crystal & space group & case & functional & remark & result & experiment \\
\hline
Ag3Al4 & I4/mmm & - & r²SCAN & doubtful & DOS near E_F (about ±0.4 eV) 0.281 states/eV per atom & - \\
CsHgF3 & P4/mmm, #123 & point defect H_i^{0}, under +2% of biaxial strain in the (001) plane, 30-atom cell & GGA-PBE & - & net magnetic moment of the simulation cell (spin only) 1 μ_B & - \\
ScZr4AlN2 & P-6m2, #187 & - & SevenNet-l3i5 (machine-learned potential) & - & heat of formation -1.03 eV per atom & - \\
Mo2SSe2Te & P2_1/m, #11 & ultrathin sheet, 1 layer & PBE+D3(BJ) & - & hole effective mass (harmonic mean over directions) 0.702 m₀ & - \\
NbV & - & thin film exposing the (010) face, about 14 Å thick ({110} on the underlying cubic axes) & GGA-PBE & - & DOS near E_F (about ±0.2 eV) 1.458 states/eV per atom & - \\
Hf4S5ClSe2 & Cm & close pair & r²SCAN & doubtful: the moment doesn't fit the electron count, so bands are partly filled on this k-mesh & net magnetic moment of the simulation cell (spin only) 0.667 μ_B; maximum local spin moment 0.044 μ_B & - \\
ZnGaAl & R-3m, #166 & (0001) face, 20.6 Å film & GGA-PBEsol & - & average nearest-neighbor distance 2.557 Å; extent of the slab's atomic coordinates along the surface normal 18.51 Å; shortest nearest-neighbor distance 2.502 Å & - \\
LiH & Fm-3m & (110) surface, 14.2 Å film & r²SCAN & - & ionization potential 4.61 eV & - \\
CdMg2ZnO4 & Pm, #6 & - & GGA-PBEsol & - & mean high-frequency relative permittivity 4.057; n_∞ (orientational average) 2.014 & - \\
Li5SbO5 & C2/m, #12 & point defect V_Li^{0} (site 1 of 3), 44-atom cell, from the pure elements & GGA-PBEsol & - & E_form 4.61 eV & - \\
ordered GaSe0.625S0.375 & P3m1, #156 & point defect Zn_Ga (site 7 of 8), 1 in 24 & PBE+D3(BJ) & doubtful & net magnetic moment of the simulation cell (spin only) 0.122 μ_B; maximum local spin moment 0.013 μ_B & - \\
half-Heusler ScNiSb & F-43m & neutral Sc interstitial, 24-atom cell & PBE+U & doubtful: the moment doesn't fit the electron count, so bands are partly filled on this k-mesh & net magnetic moment of the simulation cell (spin only) 0.778 μ_B; maximum local spin moment 0.192 μ_B & - \\
layered lithium cobalt oxide & R-3m, #166 & point defect Pb_Co, under +2% of biaxial strain in the (0001) plane, 1 in 13 & GGA-PBE & - & cell parameter a 2.905 Å; cell parameter along the c axis 14.14 Å; average bond length at the dopant site (6 nearest neighbors) 2.181 Å; relative change in volume per atom 2.037 % & - \\
wurtzite InAs & P63mc & (10-10) surface, 3.7 Å film & r²SCAN & - & ionization potential 5.27 eV & InAs (F-43m): ionisation energy 5.42 eV \\
ordered Hf0.5Zr0.5N & C2/m, #12 & (010) face, 7.9 Å film & r²SCAN & doubtful: it includes the strain energy of another functional's geometry & surface energy σ 2.62 J/m^2 & - \\
IGZO (InGaZnO4) & R3m, #160 & (11-20) face, 6.6 Å film & vdW-DF2 & doubtful: it includes the strain energy of another functional's geometry & surface energy σ 1.09 J/m^2 & - \\
zinc-blende Si0.5Ge0.5 & - & - & r²SCAN & - & atomic volume 21.5 Å3/atom & - \\
orthorhombic SiS2 & Ibam & As substituting for S, 1 in 24 & PBE+D3(BJ) & - & net magnetic moment of the simulation cell (spin only) 1 μ_B; maximum local spin moment 0.339 μ_B & - \\
ordered HfS0.75Se1.25 & Cm, #8 & - & PBE+D3(BJ) & doubtful & electron effective mass m* 0.45 m₀ & - \\
CaAg & Cmcm, #63 & (100) face, 6.2 Å film & r2SCAN+rVV10 & - & DOS near E_F (about ±0.2 eV) 0.620 states/eV per atom & - \\
HfTaSe4 & P2/m, #10 & ultrathin sheet, 2 layers & PBE+D3(BJ) & - & cleavage energy 0.56 J/m^2 & - \\
W3S3TeSe2 & Cm & sheet, 2 layers & r2SCAN+D3(BJ) & doubtful & electron affinity 5.26 eV & - \\
ordered W0.5Mo0.5S2 & P-6m2, #187 & vanadium-on-W substitution, 1 in 4 & r2SCAN+D3(BJ) & - & calculated occupied-unoccupied gap 0.000 eV & - \\
PtCuAl2 & P4/mmm, #123 & point defect V_Pt^{0}, 32-atom cell & GGA-PBEsol & - & DOS near E_F (about ±0.4 eV) 0.261 states/eV per atom & - \\
α-PbO2-type germanium dioxide & Pbcn, #60 & point defect Ag_Ge, 25% Ag & r2SCAN+rVV10 & - & net magnetic moment of the simulation cell (spin only) 1 μ_B; maximum local spin moment 0.359 μ_B & - \\
rock-salt TiC & Fm-3m & (001) surface, 17.2 Å film & GGA-PBE & - & surface energy σ 1.62 J/m^2 & TiC (Fm-3m): mean surface energy 1.19 J/m² (face) \\
yttrium hexaboride (YB6) & Pm-3m, #221 & (111) face, 7.1 Å film & GGA-PBE & - & surface energy σ 1.36 J/m^2 & - \\
C15 YIr2 & - & point defect Ir_Y^{0}, 24-atom cell & r²SCAN & - & average nearest-neighbor outward relaxation at the defect site -0.061 Å; largest displacement of a host atom 0.241 Å & - \\
TaMo2WCN3 & P3m1, #156 & - & revPBE+SOC & - & calculated energy band gap 0.00 eV & - \\
magnesium germanium nitride (MgGeN2) & P3m1, #156 & under -2.25% of biaxial strain in the (0001) plane (on the ordered crystal's own axes) & GGA-PBEsol & - & cell parameter a 3.141 Å; cell parameter along the c axis 5.423 Å & - \\
TiSSe & - & point defect S_Se^{0} in a sheet, 36-atom cell, from the pure elements & revPBE & doubtful: it includes the strain energy of another functional's geometry & E_form -0.25 eV & - \\
Nb2Se3 & P2_1/m, #11 & (010) face, 3.4 Å film & GGA-PBE & - & surface energy σ 0.60 J/m^2 & - \\